DFT results

TaAs₂ (C2/m, no. 12), (001) slab, 20.2-Å-thick slab by RPBE -> work function φ 4.8 eV
Ta₃Hf₂C₅ (C2/m, no. 12), neutral C vacancy (next to 3 Hf and 3 Ta), 30-atom cell, μi = μi(pure element) by PBE (remark: doubtful: it includes the strain energy of another functional's geometry) -> defect formation enthalpy ΔHf 0.9 eV
rocksalt PbSe (Fm-3m, no. 225), Bi-for-Pb substitution, 12.5% Bi substitution by PBE -> cell length a 6.208 angstrom, mean distance between the dopant and its 6 nearest neighbours 3.049 angstrom, relative change in mean atomic volume -0.243 %
Hf₃SSe₃Te₂ (Cm, no. 8), nanosheet, 2-layer stack by PBE+D3(BJ) -> cleaving energy 0.4 J/m^2
β-tin Si (I4₁/amd, no. 141), (110) slab, 11.8-Å-thick slab by PBEsol -> work function φ 4.7 eV [measured: Si (Fd-3m): work function = 4.7 eV (single crystal, (110) face, clean reconstructed surface)]
SnLi₂N₂ (P-3m1, no. 164), (11-20) slab, 8.1-Å-thick slab by PBEsol -> surface energy 1.6 J/m^2
CaF2-type NiSi₂, As-for-Si substitution, site fraction 1/16 by PBE -> cell length a 5.478 angstrom, mean distance between the dopant and its 4 nearest neighbours 2.428 angstrom, relative change in mean atomic volume 1.857 %
ordered Sn₀.₂₅Ge₀.₇₅Te (Cm, no. 8), (010) slab, 4.2-Å-thick slab by PBEsol -> electron affinity 4.0 eV
w-BN (P63mc), C substituting for N, 1 in 18 by PBEsol -> substitution energy 4.7 eV
In2ScAlO6 (P-6m2), neutral In-on-Al antisite, 40-atom cell, from the pure elements by PBE (remark: doubtful: it includes the strain energy of another functional's geometry) -> defect formation enthalpy ΔHf 4.2 eV
VTiSi₄ (F222, no. 22), (110) slab, 4.1-Å-thick slab by PBE -> D(E) averaged from about 0.2 eV below to about 0.2 eV above EF 0.699 states/eV per atom
GaAlIn₂S₆ (R3, no. 146) by PET-OMat-S+D3(BJ) (machine-learned potential) -> ΔEf -0.8 eV atom⁻¹